DFT-r2SCAN run on V_O–H complex near the Si(001)/SiO2 interface, z = 0.5 Å into amorphous SiO2, with z = 0 at interface 1 (remark: one site in one model; the defect moves or rebonds away from this site; not checked against measurements) finished: H binding energy (positive if bound) relative to interstitial H 2.3 Å into amorphous SiO2, Fermi level at the CBM of Si = 0.08 eV